| formula | system | theory | remark | lowest removal energy found among the sites, with any ligands supplied by the surface [eV] |
|---|---|---|---|---|
| HBr/Ge(100) at a coverage of 6.3 HBr per nm², starting from the clean p(2×2) buckled-dimer surface | removal of one surface atom as GeBr2(g), 1.28 nm² surface cell | rev-vdW-DF2//r²SCAN+rVV10 | not checked against measurements; a rebuilt layer, which a real surface needn't reach; an upper bound | 1.34 |
| amorphous InGaZnO<sub>4</sub> with 12.0 HCl nm⁻² adsorbed on the clean surface | removal of one surface atom as GaCl3(g), 1.16 nm² surface cell | RPBE//r²SCAN+rVV10 | not checked against measurements; a rebuilt layer, which a real surface needn't reach; an upper bound; one patch of a glass that a learned potential made | 1.54 |
| Si0.5Ge0.5(100)-(2×1), with one H on each dimer atom, after replacing 6.5 H per nm² by Br | removal of one surface atom as GeBr4(g), 1.23 nm² cell | rev-vdW-DF2//r²SCAN+rVV10 | not checked against measurements; an upper bound; one random arrangement of the alloy | 6.01 |
| Cl-substituted, initially bare wurtzite ZnO(10-10) (3.0 O nm⁻² removed, 2 Cl added per O removed) | removal of one surface atom as ZnCl2(g), 1.34 nm² surface cell | r²SCAN+rVV10 | not checked against measurements; a rebuilt layer, which a real surface needn't reach; an upper bound | 2.80 |